Q: What does optB88-vdW//rev-vdW-DF2 give for the elementary step CH3CH2OH* ⟶ CH2CH2OH* + H* on a Rh(111) surface precovered with hexafluoroacetylacetonate at 1.3 nm⁻² (1.57 nm² cell, hfac: hexafluoroacetylacetonate) (remark: the same calculation in rev-vdW-DF2 missed its lab check on clean surfaces' barriers; any barrier to entering the layer is left out)?
A: The apparent activation barrier, referenced to the gas-phase reactant is -0.54 eV.

Q: What does RPBE//rev-vdW-DF2 give for the dissociation of adsorbed Ni(CO)4 into adsorbed Ni(CO)3 and CO on mixed Ni/Si-terminated NiSi(111) precovered with 7.8 nickel atoms per nm² (1.16 nm² cell) (remark: the saddle is mainly another motion than the bond's breaking)?
A: The apparent activation barrier, referenced to the gas-phase reactant is -1.22 eV.

Q: What does RPBE//rev-vdW-DF2 give for the reaction Ru(Me-amd)2(CO)2* → Ru(CH3NC(CH3)NCH2)(Me-amd)(CO)2* + H* on Al-terminated RuAl(100) precovered with 1.9 CH3CH(CH2)CH3 per nm² (1.61 nm² cell, Me-amd: N,N'-dimethylacetamidinate) (remark: any barrier to entering the layer is left out)?
A: The apparent activation barrier, referenced to the gas-phase reactant is 1.57 eV.

Q: What does RPBE//rev-vdW-DF2 give for the reaction Si3H8* → SiH3SiH2SiH2* + H* on Si-terminated C54-TiSi2(111) precovered with 8.8 Br per nm² (1.36 nm² cell) (remark: the layer has a lower arrangement that the search missed; the surface itself rearranges; counts from the reactant's rearranged layer; the top may be too high, as its layer is in a higher form than the reactant's; the search may have missed a lower arrangement of the layer; may include a further rebuilding of the surface; the layer is metastable)?
A: The apparent activation barrier, referenced to the gas-phase reactant is 3.39 eV.

Task: estimate the RPBE//rev-vdW-DF2 result for the reaction Rh(CH2CHCH2)(CO)2* → Rh(CH2CCH2)(CO)2* + H* on Si-terminated MnP-type RhSi(011) (axes b < a < c) precovered with 20.2 Rh per nm² (1.58 nm² cell) (remark: the surface itself rearranges).
Answer: apparent activation barrier, referenced to the gas-phase reactant -1.61 eV and transition-state energy relative to that on the clean surface, both referenced to the gas phase -2.29 eV

Q: What does rev-vdW-DF2 give for the surface reaction SiHCl3_ad → SiHCl2_ad + Cl_ad on Si-terminated Mo3Si(110) in the presence of 14.8 coadsorbed F per nm² (1.35 nm² cell) (remark: this method missed its lab check on clean surfaces' barriers; the layer has a lower arrangement that the search missed; the barrier may be too high, as the path starts above the reactants' lowest state; the surface itself rearranges; counts from the reactant's rearranged layer; the top may be too high, as its layer is in a higher form than the reactant's; may include a further rebuilding of the surface; a lower path may have been missed)?
A: The apparent activation barrier, referenced to the gas-phase reactant is 3.16 eV.

Q: What does RPBE//rev-vdW-DF2 give for the reaction TaF5* → TaF4* + F* on Al-terminated Al3Ta(110) precovered with 7.2 CH3 per nm² (1.4 nm² cell) (remark: the layer has a lower arrangement that the search missed; the saddle has no imaginary mode on a rigid slab; the layer rearranges into a lower form than its reference; any barrier to entering the layer is left out)?
A: The apparent activation barrier, referenced to the gas-phase reactant is 1.94 eV.

Task: estimate the rev-vdW-DF2 result for the reaction Ru(cod)(CO)3* → Ru(CO)3* + cod* on Ru(0001) precovered with 10.1 H per nm² (1.59 nm² cell, cod: 1,5-cyclooctadiene) (remark: this method missed its lab check on clean surfaces' barriers; the search may have missed a lower arrangement of the layer; only an estimate, as no saddle converged).
Answer: apparent activation barrier, referenced to the gas-phase reactant -0.85 eV and transition-state energy relative to that on the clean surface, both referenced to the gas phase 1.06 eV

Task: estimate the RPBE//rev-vdW-DF2 result for the reaction H2* → 2 H* on Si-terminated IrSi(011) (axes b < a < c) precovered with 15.3 Si per nm² (1.57 nm² cell) (remark: the layer is metastable).
Answer: apparent activation barrier, referenced to the gas-phase reactant 0.69 eV

Task: estimate the r2SCAN+rVV10//rev-vdW-DF2 result for the reaction Si3H8* → SiH3SiH2SiH2* + H* on Si-terminated tetragonal MoSi2(112) precovered with 5.6 I per nm² (1.24 nm² cell) (remark: the same calculation in rev-vdW-DF2 missed its lab check on clean surfaces' barriers; the barrier may be far too high, as the path may not begin at the reactant's lowest pose; the surface itself rearranges; the layer rearranges into a higher form than its reference, and a lower one may exist; the search may have missed a lower arrangement of the layer).
Answer: apparent activation barrier, referenced to the gas-phase reactant 0.67 eV

Q: What does RPBE//rev-vdW-DF2 give for SiH2I2(ad) → SiHI2(ad) + H(ad) on Co/Si-terminated CoSi(100) precovered with 20.5 × 10¹⁴ Co atoms/cm² (1.17 nm² cell) (remark: the saddle is mainly another motion than the bond's breaking; further bonds break past the saddle)?
A: The apparent activation barrier, referenced to the gas-phase reactant is 0.08 eV.

Q: What does r2SCAN+rVV10//rev-vdW-DF2 give for the reaction AlI3* → AlI2* + I* on Al-terminated γ-TiAl(110) precovered with 8.8 CH3 per nm² (1.37 nm² cell) (remark: the same calculation in rev-vdW-DF2 missed its lab check on clean surfaces' barriers; the layer has a lower arrangement that the search missed; the barrier may be too high, as the path starts above the reactants' lowest state; the saddle has no imaginary mode on a rigid slab; the surface itself rearranges; the search may have missed a lower arrangement of the layer; may include a further rebuilding of the surface; the layer is metastable; the slab's lower magnetic state isn't used)?
A: The apparent activation barrier, referenced to the gas-phase reactant is -0.53 eV.

Q: What does RPBE//rev-vdW-DF2 give for the reaction Ni(CO)4* → Ni(CO)3* + CO* on Al/Ni-terminated NiAl(110) precovered with 4.3 C2H5 per nm² (0.94 nm² cell) (remark: the layer rearranges into a higher form than its reference, and a lower one may exist; any barrier to entering the layer is left out)?
A: The apparent activation barrier, referenced to the gas-phase reactant is 1.70 eV.

Q: What does RPBE//rev-vdW-DF2 give for the reaction Al(C2H5)3* → Al(C2H5)2* + C2H5* on Al/Sc-terminated Al3Sc(111) precovered with 5.2 I per nm² (1.16 nm² cell) (remark: the saddle has no imaginary mode on a rigid slab; any barrier to entering the layer is left out)?
A: The apparent activation barrier, referenced to the gas-phase reactant is 1.06 eV.

Q: What does optB88-vdW//rev-vdW-DF2 give for the reaction Ir(hfac)(CO)2* → Ir(hfac)(CO)* + CO* on Ir(211) precovered with 7.7 NH per nm² (1.82 nm² cell, hfac: hexafluoroacetylacetonate) (remark: the same calculation in rev-vdW-DF2 missed its lab check on clean surfaces' barriers)?
A: The apparent activation barrier, referenced to the gas-phase reactant is -1.72 eV.

Q: What does RPBE//rev-vdW-DF2 give for HCOOH* → HCO* + OH* on N(CH3)2/Mo(110) (N(CH3)2 precoverage = 2.7 nm⁻²) (1.12 nm² cell) (remark: any barrier to entering the layer is left out)?
A: The apparent activation barrier, referenced to the gas-phase reactant is -0.28 eV.